{"formula": "CsK2LaI6", "sg": "R3", "xc": "PBEsol", "bulk modulus B [GPa]": 8}
{"formula": "K4H2ClBr", "sg": "P2/m", "xc": "LDA", "remark": "doubtful", "directional harmonic mean hole mass ⟨1/mh*⟩⁻¹ [mₑ]": 2.936}
{"formula": "GaBNSb", "sg": "No. 156", "case": "+3.6% biaxial strain in the (0001) plane", "xc": "LDA", "atomic volume [Å3/atom]": 16}
{"formula": "SrAl2TeSe3", "sg": "No. 39", "xc": "r2SCAN", "directional harmonic mean hole mass ⟨1/mh*⟩⁻¹ [mₑ]": 0.701, "GH [GPa]": 18.39, "Hill-averaged Young's modulus [GPa]": 46.00, "largest normal-mode wavenumber at the simulation cell's Brillouin-zone center [1/cm]": 426.6, "alloy formation enthalpy from the P4/nbm parent compounds SrAl2Te4 and SrAl2Se4 [meV/atom]": 16.88, "Voigt-Reuss-Hill Poisson ratio ν_VRH": 0.251}